Ga₄Ni₃MnY₂ (P4̄m2), V_Ni⁰ (5-fold site), supercell of 30 atoms | r2SCAN+rVV10 | density of states within about 0.4 eV of the Fermi level: 0.617 states/eV per atom | spin polarisation near the Fermi level: -1.63 % | net spin moment of the cell: 10.42 μB | largest spin moment on one atom: 3.758 μB
(100) AlGaN₂ surface (Pca2₁), 13.6 Å thick film | HSE06@PBE | calculated band gap: 3.48 eV
Al₇P₂As₃Sb₂ (R3m), C_P (site 2 of 2), 1 of 8 replaced | r2SCAN (remark: doubtful: the moment doesn't fit the electron count, so bands are partly filled on this k-mesh) | calculated widest gap near the Fermi level: 0.541 eV | calculated gap between filled and empty levels: 0.000 eV
Zn₂Fe (Cmcm) | r2SCAN+rVV10 | net moment: 0.85 μB/atom
(001) MoNaF₆ surface (Fm3̄m), 8.4 Å thick film | PBEsol | density of states within about 0.2 eV of the Fermi level: 0.923 states/eV per atom | spin polarisation near the Fermi level: 99.95 % | largest spin moment on one atom: 0.568 μB
Sc5HfZn6, (010) film, about 14 Å thick ({110} on the underlying cubic axes), with Zr for the outermost Sc | PBEsol | work function: 4.11 eV
SrIr2In9 (P6/mmm), neutral In vacancy (10-fold site), 36-atom cell | r2SCAN | density of states within about 0.4 eV of the Fermi level: 0.257 states/eV per atom
AlBiS2 (R-3m), (11-20) surface, 7.0 Å film | HSE06 (remark: doubtful: it includes the strain energy of another functional's geometry) | surface energy: 0.29 J/m2
La2Pd2Sn, (100) film, about 12 Å thick (on the ordered crystal's own axes), with Lu for the outermost La | v2-sregTM | density of states within about 0.2 eV of the Fermi level: 0.463 states/eV per atom
CuPd₈ (I4/mmm) | PBEsol | elastic constant C33: 246.1 GPa | elastic constant C44: 89.17 GPa | Poisson's ratio (Hill average): 0.360 | longitudinal speed of sound in a polycrystal: 4.885 km/s | transverse speed of sound in a polycrystal: 2.281 km/s | elastic Debye temperature: 315.5 K
Pb8S5Se3 (P2/m), Br substituting for Se (site 1 of 2), 1 in 6 | HSE06 | calculated widest gap near the Fermi level: 0.757 eV | calculated gap between filled and empty levels: 0.000 eV
(110) SnPd₂Y surface (Fm3̄m), 4.7 Å thick film | HISS (remark: doubtful) | density of states within about 0.2 eV of the Fermi level: 0.392 states/eV per atom